With r²SCAN+U, we obtain for monoclinic Cu$_2$MgTiO$_4$ (space group P2/m) an optical permittivity ε$_{opt}$ of 5.86, a lowest optical phonon frequency at Γ of 53 1/cm, a max. Gamma-point phonon frequency (incl. LO/TO splitting) of 771 1/cm, a lowest IR-active phonon frequency of 53 1/cm and a birefringence in the static limit of 3.04.
Calculations on tetragonal PrLuTeO$_6$ (space group I4) with r²SCAN0 yield an optical permittivity ε$_{opt}$ of 2.93, a lowest optical phonon frequency at Γ of 44 1/cm and a max. Gamma-point phonon frequency (incl. LO/TO splitting) of 791 1/cm.
Calculations on cubic BaZrO3 (space group Pm-3m) with HSEsol yield an optical permittivity ε$_{opt}$ of 4.29, a lowest optical phonon frequency at Γ of 103 1/cm, a max. Gamma-point phonon frequency (incl. LO/TO splitting) of 717 1/cm, a smallest principal static dielectric constant of 51.3 and an average frequency of the IR-active modes of 123 1/cm. As measured, it has an electronic permittivity of 4.
Calculations on monoclinic diselenium pentoxide (space group P2$_1$/c) with DFT-r2SCAN yield an optical permittivity ε$_{opt}$ of 3.35.
Calculations on tetragonal BaHfP$_2$ (space group I$\bar{4}$2d) with HSEsol yield an optical permittivity ε$_{opt}$ of 8.50, a lowest optical phonon frequency at Γ of 64 1/cm and a max. Gamma-point phonon frequency (incl. LO/TO splitting) of 404 1/cm.
Calculations on Ti2SnO5 (space group Cmcm) with DFT-r2SCAN yield an optical permittivity ε$_{opt}$ of 7.81, a lowest optical phonon frequency at Γ of -77 1/cm and a max. Gamma-point phonon frequency (incl. LO/TO splitting) of 698 1/cm.
Calculations on Ba3SrSc2Ta2O12 (space group P21/m) with DFT-r2SCAN yield an optical permittivity ε$_{opt}$ of 4.49, a lowest optical phonon frequency at Γ of -30 1/cm, a max. Gamma-point phonon frequency (incl. LO/TO splitting) of 835 1/cm and a smallest principal static dielectric constant of 40.8.
With r²SCANh, we obtain for monoclinic CsRb$_2$Hf$_3$Ge$_3$TaO$_{16}$ (space group Cm) an optical permittivity ε$_{opt}$ of 2.48, a lowest optical phonon frequency at Γ of 13 1/cm and a max. Gamma-point phonon frequency (incl. LO/TO splitting) of 896 1/cm.